RbMg3ZnPAs2 (space group Pmm2)
functional: PBEsol
remark: doubtful
mean electronic relative permittivity: 8.353
long-wavelength refractive index (mean over directions): 2.890

Ba6InGaO10 (space group I-42m)
functional: HSE06
volume: 17.7 Å³ per atom